Task: estimate the ωB97M-V//ωB97X-D3(BJ) result for the gas-phase electron-impact dissociative ionization e + OsO$_{3}$F → OsO$_{2}$F⁺ + O + 2e (remark: not checked against measurements).
Answer: thermochemical threshold energy at 0 K 13.85 eV

Task: estimate the r2SCAN-D4//ωB97X-D3(BJ) result for the gas-phase dissociative ionization e⁻ + HfF4(NMe3) → HfF3(NMe3)⁺ + F + 2 e⁻ (remark: not checked against measurements).
Answer: thermochemical threshold energy at 0 K 12.35 eV

Q: What does ωB97M-V//ωB97X-D3(BJ) give for the ionizing collision of an electron with a free GaOBr molecule producing GaO + Br⁺ + 2e (remark: not checked against measurements)?
A: The thermochemical threshold energy at 0 K is 14.70 eV.

Q: What does ωB97M-V//ωB97X-D3(BJ) give for the gas-phase dissociative ionization e⁻ + Hf(NMe2)2(OMe) → Hf(NMe2)(OMe)⁺ + NMe2 + 2 e⁻ (remark: not checked against measurements)?
A: The thermochemical threshold energy at 0 K is 9.65 eV.

Task: estimate the B2GP-PLYP-D3(BJ)//ωB97X-D3(BJ) result for the gas-phase dissociative electron attachment e⁻ + SiMe3(NEt2) → SiMe3⁻ + NEt2 (remark: not checked against measurements).
Answer: thermochemical threshold energy at 0 K 3.25 eV

Q: What does r2SCAN-D4//ωB97X-D3(BJ) give for the gas-phase dissociative electron attachment e⁻ + MeCp → C6H6 (SMILES CC1=CC=C[C]1) + H⁻ (parent molecule: methylcyclopentadienyl radical) (remark: not checked against measurements)?
A: The thermochemical threshold energy at 0 K is 4.01 eV.

Q: What does ωB97M-V//ωB97X-D3(BJ) give for the gas-phase dissociative electron attachment e⁻ + Mo(NtBu)Me2 → Mo(NtBu)Me⁻ + CH3 (remark: not checked against measurements)?
A: The thermochemical threshold energy at 0 K is 1.72 eV.

Task: estimate the B2GP-PLYP-D3(BJ)//ωB97X-D3(BJ) result for the gas-phase electron-impact dissociative ionization e + HfF$_{3}$(OH) → HfF$_{2}$(OH)⁺ + F + 2e (remark: not checked against measurements).
Answer: thermochemical threshold energy at 0 K 14.38 eV

Task: estimate the r2SCAN-D4//ωB97X-D3(BJ) result for electron ionization of gaseous CH$_{2}$OH with neutral loss of CH$_{2}$ to leave OH⁺ and 2 free electrons (parent molecule: hydroxymethyl radical) (remark: not checked against measurements).
Answer: thermochemical threshold energy at 0 K 17.38 eV

Task: estimate the ωB97M-V//ωB97X-D3(BJ) result for the gas-phase ion-pair formation e⁻ + Ni(CO)3(SMe2) → Ni(CO)3⁻ + Me2S⁺ + e⁻ (remark: not checked against measurements).
Answer: thermochemical threshold energy at 0 K 8.41 eV

Q: What does B2GP-PLYP-D3(BJ)//ωB97X-D3(BJ) give for the HfClBr + Br⁻ channel of DEA to gaseous HfClBr$_{2}$ (remark: not checked against measurements)?
A: The thermochemical threshold energy at 0 K is 1.33 eV.

Q: What does ωB97M-V//ωB97X-D3(BJ) give for the electron-attachment-induced fragmentation of vapor-phase RuOCl into RuCl⁻ and neutral O (remark: not checked against measurements; a ground state's spin is unsure)?
A: The thermochemical threshold energy at 0 K is 3.13 eV.